First-principles data

HfPtNi4 in F-43m, neutral Hf vacancy, 24-atom cell / HSE06 (remark: doubtful) / density of states within about 0.4 eV of the Fermi level: 0.619 states/eV per atom
C11b Cr2Al in I4/mmm / LAK / density of states within about 0.4 eV of the Fermi level: 0.683 states/eV per atom
La2Y3Bi4Sb in Imm2 / PBEsol / density of states within about 0.4 eV of the Fermi level: 0.198 states/eV per atom / energy of mixing from La5Bi4Sb and Y5Bi4Sb in the Immm structure: 16.64 meV/atom
Sr3Pd in Cmcm, no. 63, Ca replacing Sr (14-fold site), 1 in 18 / PBEsol / density of states within about 0.4 eV of the Fermi level: 0.689 states/eV per atom
Nb2CuZn3 in P63/mmc, no. 194 / HSE06 / density of states within about 0.4 eV of the Fermi level: 0.645 states/eV per atom
PdSe2 in Pa-3, Bi substituting for Pd, 1 in 8 / PBEsol / density of states within about 0.4 eV of the Fermi level: 0.532 states/eV per atom
rutile-type WO2 / HSEsol / density of states within about 0.4 eV of the Fermi level: 0.181 states/eV per atom
Si6CGe5 in Pm, no. 6 / r2SCAN+SOC / density of states within about 0.4 eV of the Fermi level: 0.061 states/eV per atom
Y3IrPtAgIn3 in P3, neutral In interstitial, 27-atom cell / PBEsol / density of states within about 0.4 eV of the Fermi level: 0.498 states/eV per atom
Mo2Sn3Te10 in C2/m / BLYP / density of states within about 0.4 eV of the Fermi level: 0.584 states/eV per atom
Sc10Sb3Te3 in P-62m, no. 189 / OFR2 / density of states within about 0.4 eV of the Fermi level: 0.783 states/eV per atom
Au3Ag4Sn2 in C2/m, no. 12, neutral Sn antisite on the Ag site (next to 4 Ag, 4 Au and 4 Sn), 36-atom cell / HSE06 / density of states within about 0.4 eV of the Fermi level: 0.265 states/eV per atom
Ti5ZnSb2 in I4/mcm, no. 140 / PBEsol / density of states within about 0.4 eV of the Fermi level: 1.018 states/eV per atom / shear modulus (Hill average): 69.66 GPa / Young's modulus (Hill average): 177.1 GPa / elastic constant C11: 251.8 GPa / elastic constant C12: 93.84 GPa / elastic constant C13: 65.88 GPa
SnSi15 in P3m1, no. 156 / HISS / density of states within about 0.4 eV of the Fermi level: 0.027 states/eV per atom
Zr2AgIn in I4/mmm, no. 139, neutral Ag vacancy, 32-atom cell / r2SCAN+SOC / density of states within about 0.4 eV of the Fermi level: 0.942 states/eV per atom
Cr in Pm-3n, no. 223, substitutional Hf impurity (14-fold site), 1 in 32 / r²SCAN / density of states within about 0.4 eV of the Fermi level: 0.733 states/eV per atom
Sc4Ir3 in R-3m, no. 166, Ti replacing Sc (7-fold site), 1 in 16 / PBEsol / density of states within about 0.4 eV of the Fermi level: 0.507 states/eV per atom
L12 TiAl3 in Pm-3m, Mo substituting for Al, 1 in 24 / r²SCAN / density of states within about 0.4 eV of the Fermi level: 0.470 states/eV per atom
Ca2MgAg3Al4 in P-4m2, no. 115 / PBEsol / density of states within about 0.4 eV of the Fermi level: 0.500 states/eV per atom
TaTi3V6Cu2 in R3m, no. 160 / r2SCAN+SOC / density of states within about 0.4 eV of the Fermi level: 1.119 states/eV per atom
Ti4Zn in I4/mmm, no. 139, neutral Ti vacancy (next to 12 Ti), 25-atom cell / r²SCAN / density of states within about 0.4 eV of the Fermi level: 1.126 states/eV per atom
CaMg4Rh in Pmma / HSE06 / density of states within about 0.4 eV of the Fermi level: 0.444 states/eV per atom
HfN in P63/mmc, no. 194 / AM05 / density of states within about 0.4 eV of the Fermi level: 0.244 states/eV per atom
Ca2GaAl2 in C2/m, no. 12, Sn replacing Ga, 1 in 6 / r2SCAN+rVV10 / density of states within about 0.4 eV of the Fermi level: 0.390 states/eV per atom